First-principles data

When Ca on Sb's site in BiSbTe3 in P2/m (an ordered alloy) is calculated with r²SCAN+rVV10, the Bader charge of the Ca atom (defect charge -1) is 1.44 e.